First-principles data

Formula; Space group; Functional; Result
ZrCd3; Pm-3m; DFT-PBEsol; "electronic density of states near the Fermi level (within about 0.2 eV) 0.800 states/eV per atom; mean magnitude of the group velocity on the Fermi surface 3.925 10⁵ m/s; arithmetic mean of the Voigt and Reuss shear moduli 36.20 GPa; VRH Young's modulus 95.80 GPa; elastic stiffness coefficient c11 113.9 GPa; elastic stiffness coefficient c12 78.61 GPa"
tetragonal AgAl3Fe2; P4/mmm; LDA (VWN); "electronic density of states near the Fermi level (within about 0.2 eV) 0.820 states/eV per atom; spin polarization ratio near the Fermi energy -39.22 %; max. atomic spin moment ms 0.338 Bohr magnetons"